{"formula": "polar orthorhombic (Pca21) Hf0.5Zr0.5O2 with V on 6.25% of the cation sites and N on 3.12% of the anion sites", "case": "all stresses relaxed to zero, one SQS model Hf15Zr15V2O62N2, homogeneous (not domain-wall) switching with polar and spacer layers swapped", "xc": "r2SCAN+rVV10", "remark": "another path to the same state is lower", "cell volume per cation at the saddle point [Å3]": 35.27, "calculated VBM–CBM gap (at the transition state) [eV]": 2.70}
{"formula": "non-crystalline In–Ga–Zn oxide with [In]:[Ga]:[Zn] = 3:2:1", "case": "In atom (bonded to 6 O; 3.60 Å from the defect) at interstitial H (charge +1; as a hydroxyl; nearest metals In at 2.4 Å, In at 2.6 Å, Ga at 2.6 Å, Ga at 2.6 Å and Zn at 2.7 Å)", "xc": "r2SCAN", "remark": "such values missed their lab check, which had only other elements; a learned potential made the glass", "C_Q(¹¹⁵In) [MHz]": 54, "EFG tensor asymmetry": 0.77}